Computed values

We ran PBEsol on Ta3W4N7 in P-6m2 and found that its density of states within about 0.4 eV of the Fermi energy is 0.407 states/eV per atom.

We ran HSE03 on an InBi3Te4(100) slab in I4/mmm, no. 139 (9.6 Å film) and found that its calculated energy band gap is 0.00 eV.